First-principles data

At the r2SCAN meta-GGA level, MgAl2SiN4 (space group I-42m, #121) shows a formation energy of -1.46 eV/atom.
According to r2SCAN+rVV10, TlCu(CO3)(OH) (space group P63/m, #176) (remark: the magnetic order is undecided) has a magnetic moment of 0.12 μB/atom.
At the HSE06 hybrid DFT level, AgSbTe (space group Pnma) shows a computed least direct gap of 0.15 eV and a computed band gap with spin-orbit coupling of 0.00 eV.
At the r2SCAN meta-GGA level, K12Au5Bi (space group Immm, #71) (remark: the magnetic order is undecided) shows a largest atomic moment of 0.07 μB, a magnetisation of 0.02 T and a size of the spin polarisation at Fermi level of 29 %.
According to r2SCAN meta-GGA, YTa3O9 (space group P21/m) has a volume of 12.4 Å³/atom.
At the r2SCAN meta-GGA level, Be2SnGeP4(121) surface (space group I-4, #82) shows a surface energy of 1.11 J/m2.
According to r2SCAN meta-GGA, Sc3OsCu2(11-20) surface (space group P-3m1, #164) has a work function of 3.65 eV.
According to r2SCAN meta-GGA, W5Mn4Ru(102) surface (space group P4/mmm, #123) has a surface energy of 2.75 J/m2.